DFT results

[HSE06] Sr2PdCuAs2 (space group P-6m2), neutral Cu-on-Pd antisite, 24-atom cell: density of electronic states g(E) within roughly 0.4 eV on either side of the Fermi level = 0.132 states/eV per atom
[r2SCAN] orthorhombic Ir4CuAl2Ga (space group Fmm2): average volume per atom = 13.4 Å³ per atom